Simulation summary

| Compound | Space group | Theory | Calculated energy gap [eV] |
|---|---|---|---|
| monoclinic LaCuSe$_2$ | P2$_1$/c, #14 | r2SCAN+D4 | 1.20 |
| Li2HgPd2O4 | C2/m | DFT-PBE | 0.69 |
| CsMgP | P4/nmm | DD-RSH-CAM with spin-orbit coupling | 2.31 |
| rhombohedral Ti$_4$TaP$_5$ | R$\bar{3}$m, #166 | DFT-r2SCAN | 0.00 |